Calculated properties

trimethyl(pyrrolidino)silane adsorbed on hydroxylated monoclinic HfO2(-111), with 2.3 terminal OH and 2.3 bridging OH per nm², molecular adsorption, coverage 0.76 nm⁻² by r2SCAN+rVV10 -> d$_{min}$(N_ads-Hf_surf) 2.50 Å, maximum change in Si–N bond length upon adsorption 0.101 Å, maximum change in C–N bond length upon adsorption 0.059 Å